{"compound": "Co2Hf3Si4", "space_group": "C2/m", "system": "neutral Co-on-Si antisite (3-fold site), 27-atom cell, from the pure elements", "method": "SevenNet-0 (machine-learned potential)", "ΔEf [eV]": 0.32}